Calculations on Pca2₁ HfO₂ with Ba on 6.25% and W on 6.25% of the cation sites (cell and ions relaxed to zero stress, single Hf₂₈Ba₂W₂O₆₄ SQS cell, single-domain state, 1 along the long axis, 3 along P measured from the fluorite phase) with r2SCAN (remark: not checked against measurements) yield a piezoelectric constant d33,f of a clamped film (along c) of -6.16 pm/V. Calculations on Pca2₁ ZrO₂ with La on 9.38% and V on 9.38% of the cation sites (cell and ions relaxed to zero stress, single Zr₂₆La₃V₃O₆₄ SQS cell, single-domain state, 1 along the long axis, 3 along P measured from the fluorite phase) with LDA (remark: not checked against measurements) yield a piezoelectric constant d33,f of a clamped film (along c) of -5.30 pm/V.